Computed values

At the r2SCAN+rVV10 level, a (411) slab of Cs-I shows a surface energy of 0.11 J/m².
At the r²SCAN level, the (010) surface of Ni8PdPt3Ir4O32 in Pmm2 shows a surface energy of 0.68 J/m².
At the r²SCAN level, a (110) slab of Nb2Hg2O7 in Ima2 shows a surface energy of 0.90 J/m².
At the r²SCAN level, a (0001) slab of Pd2Ba3 in P6_3/mmc shows a surface energy of 0.25 J/m².
According to r2SCAN+rVV10, a (01-18) slab of LaB3O6 in R-3c (remark: perhaps lowered by a distortion) has a surface energy of 0.48 J/m².
According to r²SCAN, the (001) surface of Fe7Au in P4/mmm has a surface energy of 1.52 J/m².
At the r2SCAN+rVV10 level, a (101) slab of SnCl4 in P2_1/c shows a surface energy of 0.11 J/m².
According to r²SCAN, a (0001) slab of AlGa2Sc in P-3m1 has a surface energy of 1.01 J/m².
According to r2SCAN+rVV10, a (010) slab of V2Pt2K2OS7 in Pmn2_1 has a surface energy of 0.92 J/m².
At the r²SCAN level, a (0001) slab of WZnN2 in P6_3/mmc shows a surface energy of 1.51 J/m².
At the r²SCAN level, the (10-13) surface of TaW3N6 in P63/mcm shows a surface energy of 2.19 J/m².
At the r²SCAN level, the (001) surface of V3Ni9Cu2Zn2 in P21/m shows a surface energy of 1.22 J/m².
At the r²SCAN level, a (100) slab of AlTaLi2 in F-43m shows a surface energy of 0.11 J/m².
At the r²SCAN level, a (010) slab of Ta2In5La5Sr4O24 in P-1 shows a surface energy of 1.13 J/m².
At the r²SCAN level, a (112) slab of Al2ZrGe in I4/mmm shows a surface energy of 0.93 J/m².
According to r²SCAN, the (011) surface of Li7TlAg32F40 in P1 has a surface energy of 0.44 J/m².
According to r²SCAN, a (11-1) slab of Ir15SmLa16O48 in P-1 (remark: may be polar) has a surface energy of 1.49 J/m².
At the r²SCAN level, the (100) surface of TiGeO4 in Cmmm shows a surface energy of 0.81 J/m².
At the r²SCAN level, the (100) surface of Mn2CoSn in Imm2 shows a surface energy of 1.30 J/m².
According to r²SCAN, a (10-10) slab of Ir3Ru2B3 in P-6m2 has a surface energy of 2.45 J/m².
According to r²SCAN, a (011) slab of HfScAgO4 in Pmc2_1 (remark: may be polar) has a surface energy of 1.06 J/m².
At the r2SCAN+rVV10 level, a (101) slab of Zn8Cd7GdAsTe7Se8 in Cm shows a surface energy of 0.50 J/m².
According to r²SCAN, a (114) slab of Co2ScP2 in I4/mmm has a surface energy of 1.69 J/m².
According to r²SCAN, the (111) surface of Zn3CoSe4 in I-42m (remark: may be polar) has a surface energy of 0.69 J/m².